Formula; Symmetry; Theory; Result
tetragonal TmRu₄B₄; I4₁/acd; r2SCAN; "CIE L* 79; a* coordinate in CIELAB color space -1; CIELAB b* (+ yellow, − blue) 3; C* value in CIELAB color space 3"
trigonal MgCoRuO₆; P-31c; r2SCAN+U; "μ0M 0.13 T; spin polarization at the Fermi level 100 %"
orthorhombic Sr₂CuAu₂; Immm; r2SCAN; density of electronic states at εF 0.46 per eV per atom
hexagonal Sc₄MgC₂Sb; P-6m2; r2SCAN; "electric field gradient (EFG) Vzz at magnesium nuclei -1.22 ×10²¹ V/m²; asymmetry parameter η of the Mg EFG tensor 0.00; Mg quadrupolar coupling magnitude 5.87 MHz; highest NQR transition frequency for Mg 1.76 MHz; electric field gradient (EFG) Vzz at carbon nuclei 0.52 ×10²¹ V/m²; asymmetry parameter η of the C EFG tensor 0.00"